Formula	Case	Functional	Remark	Result
hydroxylated wurtzite ZnO(0001), with 5.6 bridging OH per nm²	surface Zn atom (bonded to 4 O, and to O of the adsorbate; 1.1 Å below the adsorbate-free surface's top heavy atom; one of 4 alike) beside reacted HCOOH (split into OH (on Zn) and CHO (on O and Zn)), coverage 0.92 per nm²	r2SCAN+rVV10	the slab has an unscreened polarization field; other products may be lower	d_min(Zn–O) 2.00 angstrom; d_max(Zn–O) 2.25 angstrom; Zn–O bond length to the adsorbate 2.11 angstrom
OH-terminated amorphous InGaZnO4 (6.9 OH nm⁻²)	surface Zn atom (bonded to 4 O; 2.5 Å below the adsorbate-free surface's top heavy atom) beside the adsorbed product of the step O-In(acac)2* + H2O → O-In(OH)(acac)* + Hacac (earlier: In(acac)3 binds at O-H and loses acac as Hacac), surface coverage 0.86 nm⁻²	r2SCAN+rVV10	one small patch, and a learned potential made the glass; the surface is metastable, as it has a lower form; the product may have lower forms	d_min(Zn–O) 1.89 angstrom; d_max(Zn–O) 2.02 angstrom